interstitial F in the Ti(0001) subsurface, 1.9 F atoms/nm², most stable site 2.15 to 4.3 Å deep | rev-vdW-DF2 (remark: this method missed its lab check on pure metals; magnetic, but relaxed without spin) | E_abs of F (gas ref. HF − 0.5 H2, exothermic negative) -1.23 eV | energy relative to the adsorbed state F* 1.69 eV